Calculated properties

SrCaZn2Si2 (#164)
functional: r2SCAN
colour CIELAB (L*): 78
colour CIELAB (a*): -5
colour CIELAB (b*): 13
colour CIELAB (C*): 14

RbNbS3 (#36)
functional: r2SCAN+rVV10
nearest neighbours (Nb–S): 2.21 Å
nearest neighbours (Rb–S): 3.46 Å

Bi3ScS6 (#11)
functional: r2SCAN+rVV10
mean electron mass: 0.59 electron masses

TaNbGa2 (#26)
functional: r2SCAN
plasma frequency: 2.79 eV
rms Fermi velocity: 5.25 ×10⁵ m/s
resistivity times mean free path: 34.0 ×10⁻¹⁶ Ω m²
lowest plasma frequency: 2.37 eV
highest plasma frequency: 3.04 eV
resistivity times mean free path along best axis: 29.7 ×10⁻¹⁶ Ω m²

Ca3In8 (C2/m)
functional: r2SCAN
volume: 27 Å³ per atom

Ca2InSbAs (#11)
functional: r2SCAN+rVV10
states at the Fermi level per eV per atom of its element (Ca 3d): 0.093
states at the Fermi level per eV per atom of its element (In 5s): 0.067
states at the Fermi level per eV per atom of its element (In 5p): 0.17
states at the Fermi level per eV per atom of its element (Sb 5s): 0.031
states at the Fermi level per eV per atom of its element (Sb 5p): 0.26
states at the Fermi level per eV per atom of its element (As 4s): 0.002

Fr3InBi2 (#72)
functional: r2SCAN+rVV10
nearest neighbours (In–Bi): 3.01 Å
nearest neighbours (Fr–Bi): 3.85 Å

MgRh2 (#8)
functional: r2SCAN
mean Bader charge (Mg): 1.57 e
mean Bader charge (Rh): -0.78 e

Mg3AgGa2 (#123)
functional: r2SCAN
nearest neighbours (Mg–Ag): 2.86 Å
nearest neighbours (Mg–Ga): 2.89 Å

BaMg9Au3 (#12)
functional: r2SCAN
interband ε2 (0.5 eV): 131
interband ε2 (0.75 eV): 73
interband ε2 (1 eV): 46
interband ε2 (1.25 eV): 32
interband ε2 (1.5 eV): 24
interband ε2 (2 eV): 15

ScNi4 (#12)
functional: r2SCAN
volume: 12 Å³ per atom

Yb2CoRuO6 (P-1)
functional: r2SCAN+U
theoretical band gap with spin-orbit coupling: 0.00 eV

CuInF5 (#15)
functional: r2SCAN+U
theoretical band gap: 3.0 eV

NaScBr3 (#2)
functional: r2SCAN+rVV10
volume: 27 Å³ per atom

C19H11Cl2CuN3OS2 (P-1)
functional: r2SCAN+rVV10
energy of formation: -0.1 eV per atom

Sc3Cu2Ag (#123)
functional: r2SCAN
nearest neighbours (Sc–Cu): 2.80 Å
nearest neighbours (Sc–Ag): 2.95 Å

La2Ni3 (#64)
functional: r2SCAN
interband ε2 (0.5 eV): 76
interband ε2 (0.75 eV): 54
interband ε2 (1 eV): 35
interband ε2 (1.25 eV): 37
interband ε2 (1.5 eV): 31
interband ε2 (2 eV): 25

HfVCAs (#164)
functional: r2SCAN
permittivity at 633 nm (ε1): -0.31
permittivity at 633 nm (ε2): 19

Ga5Sn4 (I4/mmm)
functional: r2SCAN
unscreened plasma energy of free electrons: 10.34 eV
least unscreened plasma energy over polarisations: 10.25 eV
lowest plasmon: 13.46 eV
plasmonic quality −ε1/ε2 at 633 nm: 1.7
sunlight absorbed by an opaque piece: 11 %
daylight through a 10 nm film: 9 %

Cs2NaGeCl5 (#36)
functional: r2SCAN+rVV10
mean Bader basin volume (Cs): 37.7 Å³
mean Bader basin volume (Na): 10.6 Å³
mean Bader basin volume (Ge): 19.4 Å³
mean Bader basin volume (Cl): 34.8 Å³

MgMn4O8 (#166)
functional: r2SCAN+U
energy above hull: 78 meV/atom
density: 4.24 g/cm³

Pd3S2 (#15)
functional: r2SCAN
volume: 17 Å³ per atom

SrCaNi8Sn4 (#97)
functional: r2SCAN
mean Bader basin volume (Sr): 18.1 Å³
mean Bader basin volume (Ca): 14.2 Å³
mean Bader basin volume (Ni): 14.4 Å³
mean Bader basin volume (Sn): 21.2 Å³

Mn2VTe4 (#12)
functional: r2SCAN
sizes of spin moments (with spin-orbit coupling, Mn): 4.23 μB
sizes of spin moments (with spin-orbit coupling, V): 2.43 μB
net spin moment (with spin-orbit coupling): 11.06 μB per formula unit

SrMgAu2Ge2 (P-3m1)
functional: r2SCAN
interband ε2 (0.5 eV): 32
interband ε2 (0.75 eV): 19
interband ε2 (1 eV): 23
interband ε2 (1.25 eV): 22
interband ε2 (1.5 eV): 17
interband ε2 (2 eV): 13

V5Cr4Ni (#123)
functional: r2SCAN
energy of formation: 0.0 eV per atom

La3PdAu2Hg2In (#38)
functional: r2SCAN
states at Fermi level with spin-orbit coupling: 0.65 per eV per atom

Pb2InGeS5 (#36)
functional: r2SCAN
electrons per atom (filled shells, Pb 6s): 1.9
band centre from the Fermi level (filled shells, Pb 6s): -8.62 eV
electrons per atom (filled shells, Pb 6p): 1.4
electrons per atom (filled shells, In 5s): 1.0
band centre from the Fermi level (filled shells, In 5s): -7.25 eV
electrons per atom (filled shells, In 5p): 1.5

RbScCl4 (#60)
functional: r2SCAN+rVV10
quadrupole coupling size (Sc): 7.88 MHz
highest NQR line (Sc): 1.68 MHz

ThNiSiH (P3m1)
functional: r2SCAN
states at the Fermi level per eV per atom of its element (Th 6d): 0.53
states at the Fermi level per eV per atom of its element (Th 5f): 0.17
states at the Fermi level per eV per atom of its element (Ni 3d): 0.51
states at the Fermi level per eV per atom of its element (Si 3p): 0.35
states at the Fermi level per eV per atom of its element (H 1s): 0.024

NbRu2Au (#123)
functional: r2SCAN
elastic constant (C11): 419 GPa
elastic constant (C12): 158 GPa
elastic constant (C13): 210 GPa
elastic constant (C33): 381 GPa
elastic constant (C44): 194 GPa
elastic constant (C66): 171 GPa

Ca5Sb2Te2 (#64)
functional: r2SCAN+rVV10
shear modulus: 24.5 GPa
Young's modulus: 60.9 GPa
Poisson ratio: 0.24
density: 4.15 g/cm³
hydrostatic bulk modulus: 39.1 GPa
universal anisotropy index: 0.39